The reaction GeH4(g) + Cl* → H* + GeH3Cl(g) (exchange with a surface group; the two bonds swap partners) at a surface Si atom on Cl-covered Si(110) (1.25 nm² simulation cell) was studied in transition-state theory on RPBE//r²SCAN+rVV10 (remark: not checked against measurements; includes the strain of a crowded layer), where its lg(r/s⁻¹) per free surface site, gas → TS, 1 Torr, 400 °C equals -20.4, its lg(r/s⁻¹) per free surface site, gas → TS, 1 Torr, 600 °C equals -15.1, its lg(r/s⁻¹) per free surface site, gas → TS, 1 Torr, 800 °C equals -11.7 and its lg(r/s⁻¹) per free surface site, gas → TS, 1 Torr, 1000 °C equals -9.4.